Simulation summary

Within r²SCAN, Ta3Nb5Au2 in Amm2 (at 2 GPa) is found to have a longest center-to-vertex distance in the Nb coordination polyhedron of 3.457 Å and a (V − V0)/V0 of -1.070 %.

Within r²SCAN+rVV10, Br4NbOTl in C2, No. 5 (at 4 GPa) is found to have a longest center-to-vertex distance in the Nb coordination polyhedron of 1.784 Å and a (V − V0)/V0 of -11.61 %.

Within r²SCAN, MoNbW4 in C2/m, No. 12 (-1.5% uniaxial strain along [010]) is found to have a longest center-to-vertex distance in the Nb coordination polyhedron of 2.787 Å and an average strain perpendicular to the loading direction of 0.486 %.

Within r²SCAN, NbW in Cmmm, No. 65 (at 5 GPa) is found to have a longest center-to-vertex distance in the Nb coordination polyhedron of 2.776 Å and a (V − V0)/V0 of -1.956 %.

double perovskite La2LiNbO6 (+1% biaxial strain in the (001) plane) was studied in r²SCAN, where its longest center-to-vertex distance in the Nb coordination polyhedron equals 2.002 Å and its strain perpendicular to the (001) plane equals -0.901 %.

TaNbMo8 in Cmmm (+2% biaxial strain in the (001) plane) was studied in r²SCAN, where its longest center-to-vertex distance in the Nb coordination polyhedron equals 2.846 Å and its strain perpendicular to the (001) plane equals -1.915 %.

Within r²SCAN, R-diniobium pentoxide in C2/m, No. 12 (-1% uniaxial strain along [001]) is found to have a longest center-to-vertex distance in the Nb coordination polyhedron of 2.203 Å and an average strain perpendicular to the loading direction of 0.170 %.

Within r²SCAN, NbNi8V3 in Immm, No. 71 (+0.5% biaxial strain in the (001) plane) is found to have a longest center-to-vertex distance in the Nb coordination polyhedron of 2.610 Å and a strain perpendicular to the (001) plane of -0.321 %.

Within r²SCAN, Nb2Pd in Fmmm, No. 69 (-0.5% biaxial strain in the (100) plane) is found to have a longest center-to-vertex distance in the Nb coordination polyhedron of 3.118 Å and a strain perpendicular to the (100) plane of 0.725 %.

NbPt3Ru6Ta2 in C2/m, No. 12 (at 6 GPa) was studied in r²SCAN, where its longest center-to-vertex distance in the Nb coordination polyhedron equals 2.757 Å and its (V − V0)/V0 equals -1.902 %.

Within r²SCAN, Cu4KNb2S8Tl in Pm, No. 6 (-1% biaxial strain in the (100) plane) is found to have a longest center-to-vertex distance in the Nb coordination polyhedron of 2.332 Å and a strain perpendicular to the (100) plane of 0.365 %.